DFT results

moly disulfide (Pa-3, #205), under 2 GPa pressure by r²SCAN (remark: doubtful: it includes the strain energy of another functional's geometry) -> enthalpy difference with respect to the octahedral 1T structure 171.9 meV/atom